DFT results

We ran PBEsol+D3(BJ) on Si3Sn2C (space group P321) and found that its mean atomic volume is 19.4 Å³/atom.